First-principles data

According to MS-PBEl, a neutral Ta vacancy (site 1 of 3) in a sheet of Ta3WSe8 (36-atom cell) has an electronic density of states near the Fermi level (within about 0.4 eV) of 0.478 states/eV per atom.
At the HSE03 level, a neutral Sb-site vacancy in tetragonal CaP2Pt7Sb2 [I4/mmm, #139] (24-atom cell) (remark: doubtful: the average over energy may be far from the value at the Fermi level itself, and can even change the other way) shows an electronic density of states near the Fermi level (within about 0.4 eV) of 0.315 states/eV per atom.